Calculated properties

Compound; Space group; Theory; min. optical phonon freq. at Γ (imag. as negative) [1/cm]
In4BaGe2; P4_2/mnm, #136; GGA-PBEsol; 27.24